Calculated properties

Zr3CrO (space group Cmcm, orthorhombic) | PET-OMat-S (machine-learned potential) | polycrystalline shear modulus in the Voigt-Reuss-Hill approximation 51.18 GPa | Young's modulus E in the Hill approximation 131.5 GPa | frequency of the highest optical mode at Γ in the computed cell 402.0 1/cm | ν_VRH 0.285 | aggregate compressional wave velocity VP 5.166 km/s | transverse acoustic velocity vT in polycrystalline form 2.834 km/s
Sc6NiGa5 (space group Cmmm), (010) surface, 13.9 Å film | DFT-LDA (remark: doubtful: the result may have an error that comes from the set-up or the analysis) | work function Φ 4.0 eV
LuAgTe2 (100) (space group P-42_1m, tetragonal), 10.3 Å film | HISS | electron affinity (EA) 4.4 eV
TiNb5 (space group Cmmm, orthorhombic) | PET-MAD-S 1.6 (machine-learned potential) | volume 18 A^3/atom
Ti8CN3 (space group P-4m2, tetragonal), B atom occupying a N lattice site (B_N) (site 1 of 2), 1 in 6 | optPBE-vdW | density of states within about 0.4 eV of the Fermi energy 0.660 states/eV per atom
ScPd7As2 (space group I4/mmm) | N12 | density of states within about 0.4 eV of the Fermi energy 0.400 states/eV per atom
ScHfAu4 (space group P4/mmm, tetragonal) | DFT (PBEsol) | volume 18 A^3/atom
SnSi5C2Ge4 (space group P3m1, trigonal), neutral Ge vacancy defect (Vac_Ge) (site 3 of 4), 36-atom cell, from the pure elements | HSE06 hybrid DFT (remark: doubtful: it includes the strain energy of another functional's geometry) | defect formation enthalpy ΔHf 2.7 eV
BaPbHfZrO6 (space group Cm, monoclinic) | SevenNet-l3i5 (machine-learned potential) | volume 15 A^3/atom
USeTe (110) (space group Pnma, orthorhombic), 7.3 Å film | PET-OMat-S (machine-learned potential) | surface energy σ 0.5 J m-2
TaPd6Bi (space group P4/mmm), neutral Ta vacancy, 32-atom cell | DFT-LDA | density of states within about 0.4 eV of the Fermi energy 0.455 states/eV per atom
RhCoZnSn (space group F-43m, cubic) | DFT (PBEsol) | formation enthalpy -0.3 eV/atom
LiBeN (space group P21/c), (001) surface, 7.1 Å film | HISS | calculated min. direct gap 3.179 eV
MgYPd5P2 (space group P4/mmm, tetragonal) | DFT (PBEsol) | density of states within about 0.4 eV of the Fermi energy 0.275 states/eV per atom
VIr8, (110) film, about 11 Å thick ({100} on the underlying cubic axes) | HSE06 hybrid DFT | work function Φ 5.3 eV
Ru2CoNi (space group P-6m2) | DFT (PBEsol) | a 2.613 Å | lattice parameter c 8.091 Å | ρ 11.10 g/cc | average nearest-neighbor distance 2.511 Å | minimum atomic pair distance r_min 2.499 Å
Mn12Ge2SnSi (space group Fm-3) | r2SCAN meta-GGA | magnetization M 2.8 μ_B/atom
KPbF2Br (space group Cmcm, orthorhombic) | DFT (PBEsol) | formation enthalpy -2.2 eV/atom
Bi2Ge3O9 (space group P6_3/m, hexagonal), Ga atom occupying a Ge lattice site (Ga_Ge), 1 in 6 | HSE06 hybrid DFT | calculated largest energy gap near the Fermi level 4.259 eV | calculated E_LUMO − E_HOMO 0.000 eV
Zr8SeS3 (space group Imm2) | DFT (PBEsol) | enthalpy of mixing ΔH_mix from the P63/mmc end members Zr2S and Zr2Se 6.723 meV/atom
MgRh3In2 (space group P-3m1), Zn substituting for In, 1 in 12 | r2SCAN+rVV10+SOC | density of states within about 0.4 eV of the Fermi energy 0.293 states/eV per atom
TlTaSe3 (010) (space group Pnma, orthorhombic), 7.2 Å film | TM | E_vac − E_VBM 5.6 eV
Fe2Pd6Cu (space group Fmmm) | PET-OMat-S (machine-learned potential) (remark: without LO-TO splitting) | top zone-centre optical mode 228 1/cm
La3GeS2 (11-20) (space group P-3m1, trigonal), 8.5 Å film | r2SCAN meta-GGA | surface energy σ 1.1 J m-2
Sr2MnAsO6 (space group I4/m, tetragonal), neutral O vacancy defect (Vac_O) (site 1 of 2), 40-atom cell, from the pure elements | r2SCAN meta-GGA | defect formation enthalpy ΔHf 3.0 eV
beta-TeO3, Ir atom occupying a Te lattice site (Ir_Te), 1 in 8 | DFT-LDA | substitutional energy 2.3 eV
AgCu2Al (space group P4mm, tetragonal), neutral Al vacancy defect (Vac_Al), 32-atom cell, from the pure elements | PET-MAD-S 1.6 (machine-learned potential) | defect formation enthalpy ΔHf 1.3 eV
Hf6O (space group R-3, rhombohedral), Zr atom occupying a Hf lattice site (Zr_Hf), 1 in 24 | HSE06 hybrid DFT (remark: doubtful: it includes the strain energy of another functional's geometry) | substitutional energy 0.0 eV
HfSnS2Te2 (space group P3m1, trigonal), neutral Sn vacancy defect (Vac_Sn) (next to 6 S), 36-atom cell | HISS | density of states within about 0.4 eV of the Fermi energy 0.448 states/eV per atom
AuAg3In8 (111) (space group Pm-3m, cubic), 3.8 Å film | HSE06 hybrid DFT (remark: doubtful: it includes the strain energy of another functional's geometry) | surface energy σ 0.5 J m-2
Sn6SiGe3 (space group Imm2, orthorhombic) | PET-OMAD-S (machine-learned potential) | compression modulus 48 GPa
ScAlN2 (space group Pmc21), Ge substituting for Al, 1 in 8 | HSE06 hybrid DFT (remark: doubtful: it includes the strain energy of another functional's geometry) | substitutional energy 4.2 eV